Calculated properties

bixbyite indium oxide in Ia3̄, Ca incorporated on the In sublattice, charge 0, spin 1/2, on the In site with 6 O at a mean 2.18 Å, about C1 symmetry, nucleus: In with 6 O at 2.12 to 2.24 Å, 2.23 Å from the atom with the most spin by DFT-HSE06 (remark: a lower, rearranged state exists; the isotropic part lacks core polarization) -> isotropic ¹¹⁵In hyperfine coupling a -69.8 MHz, axial ¹¹⁵In hyperfine coupling b (A∥ = a + 2b) -2.83 MHz
IGZO (InGaZnO₄) in P2/m, N-Li pair (N_O–Li_Zn), Ga and Zn ordered in rows, charge +1, spin 1/2, on the O site with 2 Ga and 2 Zn at a mean 2.03 Å, about C1 symmetry, nucleus: In with 6 O at 2.09 to 2.28 Å, 3.02 Å from the atom with the most spin by DD-PBE0 on HSE06 geometries (remark: this charge is never the stable one; the isotropic part lacks core polarization) -> isotropic ¹¹⁵In hyperfine coupling a -32.2 MHz, axial ¹¹⁵In hyperfine coupling b (A∥ = a + 2b) 0.84 MHz